Simulation summary

We ran r²SCAN+rVV10 on a surface Mo atom (bonded to 10 Mo, and to 2 Cl of the adsorbate; 0.1 Å above the adsorbate-free surface's top heavy atom) beside reacted GaCl3 (split into Ga (on Mo) and 3 × Cl (on Mo)) on bare Mo(110) slab (adsorbate coverage of 0.89 per nm²) (remark: other products may be lower) and found that its length of the shortest molybdenum–molybdenum bond is 2.70 Å, its max. Mo-Mo bond distance is 3.15 Å, its distance from Mo to the nearest Cl atom of the adsorbate is 2.59 Å and its longest Mo–Cl bond length to the adsorbate is 2.60 Å.